Calculated properties

With HSE06 hybrid DFT, we obtain for the S_O–Cu_i center in monoclinic hafnium oxide (space group P2_1/c) (charge +2, spin 1/2, on the O site with 3 Hf at a mean 2.08 Å, about C1 symmetry, nucleus: O with 1 Cu at 1.95 Å and 3 Hf at 2.14 to 2.18 Å, 1.95 Å from the atom with the most spin) an a_iso(¹⁷O) of -30.6 MHz, a ¹⁷O anisotropic HFCC A_aniso (A∥ = A_iso + 2A_aniso) of -15.6 MHz, a ¹⁷O quadrupole coupling constant of -3.14 MHz, a quadrupolar asymmetry parameter η_Q of 0.49, a Voronoi spin population of the atom of 0.085 electrons and a site-projected net spin of s character (PAW sphere) of 0.004 electrons. With PBEsol on HSE06 geometries, we obtain for Ga on Al's site next to Zr on Al's site in alpha-Al2O3 (space group R-3c) (charge 0, spin 1/2, about C1 symmetry, nucleus: O with 3 Al at 1.80 to 1.96 Å and 1 Zr at 2.07 Å, 2.07 Å from the atom with the most spin) (remark: this charge is never the stable one) an a_iso(¹⁷O) of 1.69 MHz, a ¹⁷O anisotropic HFCC A_aniso (A∥ = A_iso + 2A_aniso) of -6.39 MHz, a ¹⁷O quadrupole coupling constant of 2.21 MHz and a Voronoi spin population of the atom of 0.070 electrons. With DD-PBE0 on HSE06 geometries, we obtain for the N_O–Na_Zn center in zincite (zinc oxide) (charge +2, spin 1, about C1 symmetry, nucleus: O with 4 Zn at 1.93 to 1.98 Å, 2.99 Å from the atom with the most spin) an a_iso(¹⁷O) of -3.07 MHz, a ¹⁷O anisotropic HFCC A_aniso (A∥ = A_iso + 2A_aniso) of -1.42 MHz, a ¹⁷O quadrupole coupling constant of -0.62 MHz and a Voronoi spin population of the atom of 0.014 electrons. With DD-PBE0 on HSE06 geometries, we obtain for Ca on Y's site next to F on O's site in cubic Y2O3 (space group Ia-3) (charge -1, spin 1/2, on the Y site with 6 O at a mean 2.28 Å, about C1 symmetry, nucleus: O with 4 Y at 2.21 to 2.30 Å, 4.55 Å from the atom with the most spin) an a_iso(¹⁷O) of -16.2 MHz, a ¹⁷O anisotropic HFCC A_aniso (A∥ = A_iso + 2A_aniso) of -3.61 MHz and a Voronoi spin population of the atom of 0.068 electrons. Calculations on the Al_Ti–F_O center in anatase titanium dioxide (charge +1, spin 1/2, about C1 symmetry, nucleus: O with 3 Ti at 1.91 to 2.00 Å, 2.71 Å from the atom with the most spin) with r²SCAN on HSE06 geometries (remark: a lower, rearranged state exists; in a test radical the isotropic part was over 25% off the all-electron value) yield an a_iso(¹⁷O) of -11.5 MHz and a ¹⁷O anisotropic HFCC A_aniso (A∥ = A_iso + 2A_aniso) of -8.79 MHz. Calculations on the Ti_Ga–V_Ga center in beta-gallium oxide (charge +1, spin 1/2, on the Ga site with 4 O at a mean 1.84 Å and the Ga site with 4 O at a mean 1.84 Å, about C2 symmetry, nucleus: O with 4 Ga at 1.88 to 2.09 Å, 2.79 Å from the atom with the most spin, mean of 2 alike) with PBEsol on HSE06 geometries (remark: the ground state is unsure; may be spin-contaminated) yield an a_iso(¹⁷O) of -0.79 MHz, a ¹⁷O anisotropic HFCC A_aniso (A∥ = A_iso + 2A_aniso) of -6.40 MHz, a ¹⁷O quadrupole coupling constant of -2.18 MHz and a Voronoi spin population of the atom of 0.037 electrons. Calculations on the W_Hf–V_Hf center in ordered Hf0.5Zr0.5O2 (space group Pc) (polar orthorhombic phase, Hf and Zr in alternate (001) planes, charge -1, spin 1/2, about C1 symmetry, nucleus: O with 1 Hf at 2.12 Å, 1 Zr at 2.15 Å and 1 O at 2.23 Å, with the most spin) with PBEsol on HSE06 geometries (remark: this charge is never the stable one) yield an a_iso(¹⁷O) of -25.7 MHz, a ¹⁷O anisotropic HFCC A_aniso (A∥ = A_iso + 2A_aniso) of -105 MHz, a ¹⁷O quadrupole coupling constant of -11.2 MHz and a Voronoi spin population of the atom of 0.709 electrons. With r²SCAN on HSE06 geometries, we obtain for the Ga_Zr–V_O center in monoclinic zirconia (space group P2_1/c) (charge -2, spin 1/2, on the O site with 3 Zr at a mean 2.09 Å, about C1 symmetry, nucleus: O with 4 Zr at 2.14 to 2.28 Å, 2.21 Å from the atom with the most spin) (remark: in a test radical the isotropic part was over 25% off the all-electron value) an a_iso(¹⁷O) of -4.53 MHz and a ¹⁷O anisotropic HFCC A_aniso (A∥ = A_iso + 2A_aniso) of -5.82 MHz. With DD-PBE0 on HSE06 geometries, we obtain for S on O's site in MgO (space group Fm-3m) (charge +3, spin 1/2, about C1 symmetry, nucleus: O with 6 Mg at 2.12 to 2.28 Å, 2.51 Å from the atom with the most spin) (remark: this charge is never the stable one) an a_iso(¹⁷O) of -51.7 MHz, a ¹⁷O anisotropic HFCC A_aniso (A∥ = A_iso + 2A_aniso) of -64.4 MHz, a ¹⁷O quadrupole coupling constant of -7.67 MHz and a Voronoi spin population of the atom of 0.399 electrons.